Calculated properties

HfO2:(La,Ta) in the polar Pca2₁ phase, on 6.25% and 6.25% of cation sites respectively, clamped to the polar phase's (001) plane at -2% biaxial strain, in its own lowest orientation, one quasi-random Hf28La2Ta2O64 cell by HSE06 on r2SCAN+rVV10 geometries (remark: not checked against measurements) → energy difference from the polar Pca2_1 film, E − E_film(Pca2_1) -32.0 meV per formula unit
vacancy-compensated Zn-doped ZrO2 (monoclinic, P21/c) with 3.12% Zn on cation sites and 1.56% vacancies on O sites, clamped to the polar phase's (001) plane at 0% biaxial strain, in its own lowest orientation, one quasi-random Zr31ZnO63 cell by DFT-LDA (remark: not checked against measurements) → energy difference from the polar Pca2_1 film, E − E_film(Pca2_1) -34.3 meV per formula unit
Ce-substituted Pca2₁ Hf0.5Zr0.5O2, 12.5% of cation sites, clamped to the polar phase's (111) plane at +2% biaxial strain, in its own lowest orientation, one quasi-random Hf14Zr14Ce4O64 cell by DFT-LDA (remark: not checked against measurements) → energy difference from the polar Pca2_1 film, E − E_film(Pca2_1) 0.0 meV per formula unit
vacancy-compensated Sc-doped Pca2₁ Hf0.5Zr0.5O2, Sc on 12.5% of cation sites and vacancies on 3.12% of O sites, clamped to the polar phase's (001) plane at -2% biaxial strain, in its own lowest orientation, one quasi-random Hf14Zr14Sc4O62 cell by r2SCAN meta-GGA (remark: not checked against measurements; the polar phase is strongly distorted) → energy difference from the polar Pca2_1 film, E − E_film(Pca2_1) -23.7 meV per formula unit